First-principles data

Compound; Space group; System; Theory; Remark; Result
westerveldite (FeAs); -; -; AM05; "not the ground state; doubtful: it includes the strain energy of another functional's geometry"; relative energy vs. the P63/mmc polymorph -110.4 meV/atom
CuSn3 intermetallic; Pm-3m; -; GGA-PBEsol; -; V/N 23 Å^3/atom
scandium indium gallium oxide (ScInGa2O6); Cm; -; GGA-PBE; -; average electron effective mass 0.26 m_e
orthorhombic HgO; -; +2.25% shear deformation between [001] and [100]; GGA-PBE; -; directional harmonic mean hole mass ⟨1/mh*⟩⁻¹ 1.299 m_e
ruthenium cobalt silicide (RuCo3Si8); C2/m; -; GGA-PBEsol; -; "shortest Co–X distance (X in the first shell) 2.280 angstrom; longest center-to-vertex distance in the Co coordination polyhedron 2.331 angstrom"
SnGeSi6O16; C2; -; GGA-PBEsol; -; "a-axis lattice constant 15.87 angstrom; b lattice parameter 7.135 angstrom; c lattice constant 7.161 angstrom; mass per unit volume 2.819 g/cm3; average nearest-neighbor distance 1.652 angstrom; interaxial angle β in the conventional cell 116.5 deg"
GeSiO4; I-4; -; MACE-MPA-0+D3(BJ) (machine-learned potential); -; V/N 15 Å^3/atom
magnesium copper cobalt oxide (Mg14CuCoO16); P4/mmm; -4.5% (001) biaxial strain, out-of-plane dimension fixed; GGA-PBEsol; -; "average nearest-neighbor distance 2.005 angstrom; shortest Co–X distance (X in the first shell) 2.015 angstrom; longest center-to-vertex distance in the Co coordination polyhedron 2.089 angstrom"
hafnium vanadium silicide (HfVSi4); Amm2; -; GGA-PBEsol; -; calculated band-gap energy 0.0 eV
In4TeSe2S; P3m1; P3m1 configuration, 12% heteroatomic pairs; LDA; doubtful: it includes the strain energy of another functional's geometry; formation enthalpy -0.4 eV/atom
lithium bismuth tungsten oxide (LiBiWO6); Imma; -; vdW-DF-C09; -; directional harmonic mean hole mass ⟨1/mh*⟩⁻¹ 4.029 m_e
zirconium telluride (ZrTe2); -; two-dimensional crystal, +1% uniaxial strain along the shortest lattice vector, other dimensions fixed; GGA-PBEsol; -; "mean density of states in a window of roughly ±0.2 eV centred on EF 0.331 states/eV per atom; strain-induced change in total energy 0.605 meV/atom; uniaxial stress (tension positive) 0.485 N/m"